When neutral N in an interstitial position in MgRhSi2 [Cmcm, no. 63] (32-atom supercell, elemental reference states) is calculated with HSE (remark: doubtful: it includes the strain energy of another functional's geometry), the defect formation energy is -0.18 eV.

When Cd4SeTe3 [Amm2, no. 38] is calculated with r²SCAN, the shear modulus (Hill average) is 14.32 GPa, the Young's modulus (Hill average) is 38.66 GPa, the Poisson's ratio (Hill average) is 0.350, the longitudinal speed of sound in a polycrystal is 3.321 km/s, the transverse speed of sound in a polycrystal is 1.595 km/s and the elastic Debye temperature is 165.4 K.

We ran optB86b-vdW on a (1 0 0) slab of Mn2Pd3Au6 [C2/m, no. 12] (slab thickness = 8.6 Å) and found that its calculated band gap is 0.00 eV.

When Ce2CuO4 [I4/mmm, no. 139] is calculated with r²SCAN (remark: doubtful), the density of states within about 0.4 eV of the Fermi level is 0.723 states/eV per atom.

When a neutral missing Rb atom in Cs3RbHg2Sn2 [Pm, no. 6] (simulation box of 32 atoms) is calculated with r²SCAN, the net spin moment of the cell is 1 μB and the largest spin moment on one atom is 0.085 μB.

We ran TASK on a 2D sheet of Zr3S2Se4 and found that its ionization energy is 6.27 eV.

When In at the Sn position in Cd2Sn2PSb3 [C2, no. 5] (1 in every 8 substituted) is calculated with HSE (remark: doubtful: it includes the strain energy of another functional's geometry), the substitution energy is 0.21 eV.

We ran GGA-PBEsol on Co at the Pd position (12-fold site) in Pd5HgAs [P4/mmm, no. 123] (1 in every 20 substituted) and found that its substitution energy is 1.40 eV.

When W at the Si position in cubic CaSiO3 perovskite (1 in every 8 substituted) is calculated with DFT-LDA (remark: doubtful: differences from other cells or methods may come from unequal k-meshes, smearings or other settings), the largest spin moment on one atom is 1.427 μB.

When TiIr3 [P6_3/mmc, no. 194] is calculated with PET-MAD-S 1.6 (machine-learned potential), the elastic constant C44 is 117.2 GPa, the Poisson's ratio (Hill average) is 0.257, the longitudinal speed of sound in a polycrystal is 5.051 km/s, the transverse speed of sound in a polycrystal is 2.889 km/s and the elastic Debye temperature is 393.7 K.

We ran r²SCAN+SOC on a (1 0 1) slab of Ti5AlPb2 [I4/mcm, no. 140] (slab thickness = 4.6 Å) (remark: doubtful: it includes the strain energy of another functional's geometry) and found that its surface energy is 1.50 J/m2.

When a (1 0 0) slab of Ba2CaB2S6 [C2/m, no. 12] (slab thickness = 5.0 Å) is calculated with MS-PBEl, the ionization energy is 4.24 eV.